First-principles data

Pt3RhCu2Al6 (I4mm), +2% biaxial strain in the (001) plane by PET-OMat-S (machine-learned potential) (remark: without LO-TO splitting) => top zone-centre optical mode 336 cm-1
Cd3ZnSe3Te (Cm) by r2SCAN (remark: without LO-TO splitting) => top zone-centre optical mode 193 cm-1
PbRuTeO₆ (P312) by HSE06 (remark: without LO-TO splitting) => top zone-centre optical mode 678 cm-1
Ga4P3Sb (P3m1) by MACE-MPA-0 (machine-learned potential) (remark: without LO-TO splitting) => top zone-centre optical mode 357 cm-1